Computed values

[one-shot HSE06 on r²SCAN+rVV10 orbitals and geometries] free-standing Hf₀.₅Zr₀.₅O₂ slab (parent phase: polar orthorhombic Pca21, orientation: (111), cation layers: 3), P ∥ c, alternating Hf/Zr planes, 1 × (OH⁻ on the P+ face, H⁺ on the P− face) adsorbed per 45 Å² (remark: not checked against measurements; sensitive to the arrangement of H; the k-mesh can miss a band edge): ionization potential of the positively poled surface = 7.34 eV, ionization energy (IE) at the face with negative polarization charge = 6.91 eV, electron affinity E_vac − E_C on the side with positive bound polarization charge = 1.89 eV, E_vac − E_CBM at the negative polar face = 1.46 eV, theoretical VBM–CBM gap (counting any surface states) = 5.45 eV
[r²SCAN] amorphous Ga-Zn oxide (Ga:Zn = 1:1), O atom (bonded to 2 Ga and 1 Zn; 2.84 Å from the defect) at an O vacancy (charge 0; the missing O was bonded to 3 Ga; nearest metals Ga at 1.5 Å, Ga at 1.7 Å, Ga at 2.7 Å, Zn at 3.1 Å and Zn at 3.2 Å) (remark: not checked against measurements; a learned potential made the glass; with the core hole its sign may differ): initial-state O 1s core-level shift (CLS) from the mean O binding energy in the defect-free film = -0.09 eV, initial-state O 1s core-level binding energy shift relative to the same atom in the defect-free structure = -0.36 eV
[r²SCAN ΔSCF on r²SCAN+rVV10 geometries] Mo(110)-(2×1) with 0.5 ML of O in threefold hollow sites, C atom (in C3H7Cl2Si; bonded to 2 H, C and Si) of reacted Si(nPr)Cl3 (split into C3H7Cl2Si (on O) and Cl (on Mo)), surface coverage 0.89 nm⁻² (remark: not checked against measurements; other products may be lower): core-level C 1s binding-energy shift (relative to C bonded to 2 H, C and Si in gaseous Si(nPr)Cl3, after adding the adsorbate-free surface's work function) = -1.04 eV, initial-state part of the C 1s shift (relative to C bonded to 2 H, C and Si in gaseous Si(nPr)Cl3, after adding the adsorbate-free surface's work function) = 0.47 eV, final-state (screening) part of the C 1s shift (relative to C bonded to 2 H, C and Si in gaseous Si(nPr)Cl3, after adding the adsorbate-free surface's work function) = -1.51 eV
[r²SCAN molecular dynamics] silicon nitride, PKA on the N sublattice, β-Si3N4 structure, on a threefold axis, bonded to 3 Si, 182-atom cell at 0 K, kicked along [-0.73 0.22 0.51 1], 40° from pointing at a bonded neighbour, on a line that passes 0.4 Å from the Si atom 4.3 Å ahead (remark: not checked against measurements): displacement threshold energy E_d for creating a stable defect of any kind = 15.0 eV, E_d (Frenkel defect, not necessarily of the primary knock-on atom) = 31.1 eV